Ca2AlO4 (space group I4/mmm) by DFT (PBEsol) => K_0 140 GPa
ScZr3C (space group Pm-3m) by DFT (PBEsol) => K_0 125 GPa
Na4HCl2Br (space group P2/m) by DFT (PBEsol) => K_0 23 GPa
V3Cr2W7 (space group Immm) by DFT (PBEsol) => K_0 287 GPa
Cs2HgSnS4 (space group C2) by DFT (PBEsol) => K_0 24 GPa
Hg3ZnS2Se2 (space group Cmm2) by PET-OMAD-S (machine-learned potential) => K_0 57 GPa
ordered MgS0.6Se0.4 (space group I-4m2) by DFT-LDA => K_0 57 GPa
Cu2In2TeS3 (space group C2) by DFT (PBEsol) => K_0 68 GPa